When YTiAl [P4/nmm] is calculated with optB88-vdW, the E_f is -0.25 eV per atom.
When Cu₂ZnSiS₂Te₂ [C2] is calculated with DD-r2SCANH, the calculated smallest valence-to-conduction band gap at the same k-point is 1.832 eV.
We ran HSE06 on ScIn₃ [Fm-3m] and found that its calculated band gap is 0.00 eV.
When Ag5InGe [P4/mmm] is calculated with PBEsol, the E_f is 0.04 eV per atom.